DFT results

## Sc3Ni7Zn2 (space group R-3m)
DFT (r2SCAN) results
states at the Fermi level: 0.52 per eV per atom

## Nb3Mo3B4 (space group Amm2)
DFT (r2SCAN) results
volume: 12 Å³/atom

## MgNi2O4 (space group I4_1/amd)
hybrid DFT (HSE06) results
theoretical band gap: 1.8 eV

## SrLaY2Ru (space group P4/mmm)
DFT (r2SCAN) results
electrons per atom (filled shells, Ru 4d): 7.5
band centre from the Fermi level (filled shells, Ru 4d): -2.23 eV